Nb2FeB2 (P4/mbm) | r²SCAN with spin-orbit coupling in second variation | orbital moment of the most magnetic atom in r2SCAN: 0.048 μB
roaldite (tetrairon nitride) | r²SCAN with spin-orbit coupling in second variation | orbital moment of the most magnetic atom in r2SCAN: 0.052 μB
Tc₃Co (P6₃/mmc) | r²SCAN with spin-orbit coupling in second variation | orbital moment of the most magnetic atom in r2SCAN: 0.062 μB
Fe3Co4Ga (P4/mmm) | r²SCAN with spin-orbit coupling in second variation | orbital moment of the most magnetic atom in r2SCAN: 0.042 μB
Ni₄Ir (I4/mmm) | r²SCAN with spin-orbit coupling in second variation | orbital moment of the most magnetic atom in r2SCAN: 0.053 μB
MnCo₅Ga₂ (P4/mmm) | r²SCAN with spin-orbit coupling in second variation | orbital moment of the most magnetic atom in r2SCAN: 0.011 μB
MnPd₄ (I4/m) | r²SCAN with spin-orbit coupling in second variation | orbital moment of the most magnetic atom in r2SCAN: 0.010 μB
MnNi₆As (P4/mmm) | r²SCAN with spin-orbit coupling in second variation | orbital moment of the most magnetic atom in r2SCAN: 0.010 μB
Zr₃Co₈Zn (R3m) | r²SCAN with spin-orbit coupling in second variation | orbital moment of the most magnetic atom in r2SCAN: 0.079 μB
L10 CoPt | r²SCAN with spin-orbit coupling in second variation | orbital moment of the most magnetic atom in r2SCAN: 0.101 μB
Fe5Si2B (I4/mcm) | r²SCAN with spin-orbit coupling in second variation | orbital moment of the most magnetic atom in r2SCAN: 0.054 μB
Fe₂Ni₅Al (I4/mmm) | r²SCAN with spin-orbit coupling in second variation | orbital moment of the most magnetic atom in r2SCAN: 0.039 μB
L10 MnIr | r²SCAN with spin-orbit coupling in second variation | orbital moment of the most magnetic atom in r2SCAN: 0.067 μB
CoRh (P4/mmm) | r²SCAN with spin-orbit coupling in second variation | orbital moment of the most magnetic atom in r2SCAN: 0.082 μB
Ti₂V₂Co (I4/mmm) | r²SCAN with spin-orbit coupling in second variation | orbital moment of the most magnetic atom in r2SCAN: 0.036 μB
YFe (R-3m) | r²SCAN with spin-orbit coupling in second variation | orbital moment of the most magnetic atom in r2SCAN: 0.037 μB